Computed values

With r2SCAN+DMFT at 600 K with a fixed double counting, paramagnetic, we obtain for V4MnFe2 (P4/mmm) (double counting: fixed, bands: r2scan, kelvin: 600) a maximum root-mean-square z component of the instantaneous local moment in DMFT of 1.89 Bohr magnetons. Calculations on Ba4CaGe (R-3m) with r2SCAN meta-GGA yield a total magnetic moment per atom of 0.0 Bohr magnetons per atom. Calculations on VPd6Sn (P4/mmm) with r2SCAN meta-GGA yield an incompressibility of 174 GPa. With r2SCAN meta-GGA, we obtain for NiRh3Al4 (I4/mmm) a total magnetic moment per atom of 0.0 Bohr magnetons per atom. With r2SCAN meta-GGA, we obtain for Zr2Zn2Sn (I4_1/amd) a cell volume per atom of 19 Å³/atom. With r2SCAN+rVV10, we obtain for Nd2Pd3Sb4 (Pnma) a cell volume per atom of 23 Å³/atom. Calculations on MgHfAl (P3) with r2SCAN meta-GGA yield a ΔHf of -0.3 eV/atom. With r2SCAN meta-GGA, we obtain for Ga2Si (C2) a total magnetic moment per atom of 0.0 Bohr magnetons per atom. Calculations on SiAs4O12 (Cmmm) with r2SCAN meta-GGA yield a ρ_calc of 5.49 g cm⁻³, an E_hull (compound itself excluded from the hull) of 162 meV atom⁻¹ and a cohesion energy of 4.32 eV/atom. With r2SCAN meta-GGA, we obtain for Li4CuTiSi2O9 (P4mm) a cell volume per atom of 11 Å³/atom. With HSE06 hybrid DFT, we obtain for Ca3C3I2 (Cmcm) a computed direct gap Eg^dir of 1.89 eV. With r2SCAN meta-GGA, we obtain for Ca2CuSe3 (P2_1/c) a ΔHf of -1.5 eV/atom.